First-principles data

At the transition-state theory on ωB97M-V//r2SCAN+rVV10 level, the reaction Mo(PhEt)(PhEt·H)* + H2 → MoH(PhEt)* + PhEt·H2 on β-Si3N4(0001) with 6.0 OH and 6.0 NH per nm², carrying the product of O-H* + Mo(PhEt)2 → O-Mo(PhEt)(PhEt·H)* (1.50 nm² slab cell, gas phase at 10 Pa) (remark: not checked against measurements; a higher saddle may lie on the way; a lower path may exist; the reference surface relaxed to a lower form; the slab has a lower form; the surface rearranged as it relaxed; with estimated vibrations) shows an activation energy of the reaction from the adsorbed state, from the local Arrhenius slope at 250 °C of 1.33 eV, a log10 k_fwd (k_fwd in s⁻¹, adsorbed reactant) at 250 °C of -1.7, a log10 of the reverse rate constant in s⁻¹ at 250 °C of 10.0 and a log10 of the reaction probability per impingement at T = 250 °C of -14.5.

At the transition-state theory on rev-vdW-DF2//r2SCAN+rVV10 level, the reaction O-H* + MoCl5 → O-MoCl4* + HCl at a full inhibitor layer of FC6H4NH2 (bound by FC6H4NH2 + OH* → C6H5NF* + H2O; 3.6 per nm²) on amorphous Al2O3 with 7.2 OH per nm² (1.11 nm² cell, gas at 10 Pa) (remark: not checked against measurements; from a constrained structure, not a true saddle; one patch of a glass that a learned potential made; the adsorbed precursor is ionized, so this holds only at about one per cell; the slab has a lower form; with estimated vibrations) shows a log10 of the net turnover frequency in s⁻¹ at 250 °C, neglecting competing reactions of -12.0, a log10 of the net turnover frequency in s⁻¹ at 400 °C, neglecting competing reactions of -9.9 and a log10 of the net turnover frequency in s⁻¹ at 550 °C, neglecting competing reactions of -8.5.

At the rev-vdW-DF2//r2SCAN+rVV10 level, the reaction [C2H3O2]* + Mo(CO)6 → [C2H3O2]Mo(CO)5* + CO at a full inhibitor layer of acetic acid (bound by AcOH → C2H3O2* + ½ H2; 5.6 per nm²), less one molecule per cell, on clean TiN (100) facet (A = 1.78 nm² per cell) (remark: not checked against measurements) shows a ΔETS (vs. separated reactants) of 0.73 eV and a transition-state energy relative to the adsorbed state of 1.43 eV.

According to rev-vdW-DF2//r2SCAN+rVV10, Si2Cl6 adsorbed on a full inhibitor layer of aniline (bound by aniline → C6H6N* + ½ H2; 5.4 per nm²), less one molecule per cell, on clean (111) facet of Cu (A = 1.48 nm² per cell) (remark: not checked against measurements) has a molecular adsorption energy (negative if bound) of -0.31 eV.

According to rev-vdW-DF2//r2SCAN+rVV10, tetrakis(dimethylamido)zirconium adsorbed on a full inhibitor layer of butanethiol (bound by BuSH → C4H9S* + ½ H2; 6.1 per nm²), less one molecule per cell, on clean (110) facet of W (A = 1.48 nm² per cell) (remark: not checked against measurements; the reference layer relaxed to a lower form) has a molecular adsorption energy (negative if bound) of -0.59 eV.

According to transition-state theory on optB88-vdW//r2SCAN+rVV10, the reaction O-H* + Y(MeCp)3 → O-Y(MeCp)2* + MeCpH (Y(MeCp)3 = tris(methylcyclopentadienyl)yttrium) at a full inhibitor layer of aniline (bound by aniline + OH* → C6H6N* + H2O; 4.2 per nm²), less one molecule per cell, on a-HfO₂ (6.7 OH/nm²) (1.19 nm² slab cell, gas phase at 10 Pa) (remark: not checked against measurements; a surface atom is drawn up, over an unknown barrier; an unconfirmed saddle; one patch of a glass that a learned potential made; with estimated vibrations) has a log10 of the net turnover frequency in s⁻¹ at 150 °C, neglecting competing reactions of -14.8, a log10 of the net turnover frequency in s⁻¹ at 250 °C, neglecting competing reactions of -12.6 and a log10 of the net turnover frequency in s⁻¹ at 350 °C, neglecting competing reactions of -11.1.

At the transition-state theory on HSE06-D3(BJ)//r2SCAN+rVV10 level, the reaction MoOCl3* + H2 → MoHOCl2* + HCl on amorphous MoO3 with 4.1 OH per nm² (a model of molybdenum's native oxide), carrying the product of MoOCl4 → MoOCl3* + Cl* (1.46 nm² cell, gas at 10 Pa) (remark: not checked against measurements; a higher saddle may lie on the way; a lower path may exist; one patch of a glass that a learned potential made; the precursor's own reaction is doubtful) shows an activation energy of the reaction from the adsorbed state, from the local Arrhenius slope at 250 °C of 1.31 eV, a log10 k_fwd (k_fwd in s⁻¹, adsorbed reactant) at 250 °C of -3.9, a log10 of the reverse rate constant in s⁻¹ at 250 °C of 7.8 and a log10 of the reaction probability per impingement at T = 250 °C of -15.7.

At the transition-state theory on rev-vdW-DF2//r2SCAN+rVV10 level, tetrakis(ethylmethylamido)hafnium adsorbed on low-cristobalite SiO₂(101) carrying 4.9 Si-H moieties per nm² (A = 1.63 nm² per cell) (remark: not checked against measurements) shows a log10(k_des/s⁻¹) for molecular desorption at 150 °C of 12.8.

At the transition-state theory on rev-vdW-DF2//r2SCAN+rVV10 level, bis(ethylcyclopentadienyl)ruthenium adsorbed on a full inhibitor layer of (dimethylamino)trimethylsilane (bound by SiMe3(NMe2) → SiC3H9* + C2H6N*; 1.1 per nm²) on ruthenium (0001) surface with an ordered (2×2) oxygen adlayer in hcp hollows at 1/4 monolayer coverage (1.76 nm² slab cell, gas phase at 10 Pa) (remark: not checked against measurements; with estimated vibrations) shows a base-10 logarithm of the equilibrium fractional coverage of the intact adsorbate at 250 °C, without reactions of -7.2.

According to HSE06-D3(BJ)//r2SCAN+rVV10, the reaction O-H* + Ru(EtCp)2 → O-Ru(EtCp)* + EtCpH (Ru(EtCp)2 = bis(ethylcyclopentadienyl)ruthenium) at a full inhibitor layer of (dimethylamino)trimethylsilane (bound by SiMe3(NMe2) + H* → SiC3H9* + C2H7N; 2.5 per nm²), less one molecule per cell, on amorphous Si2N2O with 1.7 NH2, 3.4 OH and 3.4 NH per nm² (1.18 nm² cell) (remark: not checked against measurements; its edge-sharing tetrahedra may be unusually reactive; one patch of a glass that a learned potential made; the slab has a lower form) has a ΔETS (vs. separated reactants) of 2.17 eV, a transition-state energy relative to the adsorbed state of 2.98 eV, an ETS(inhibited) − ETS(uninhibited), each at its best site of 0.87 eV, a final-state energy with products adsorbed, relative to reactants at infinite separation of 1.56 eV and a ΔE, separated reactants → separated products of 2.06 eV.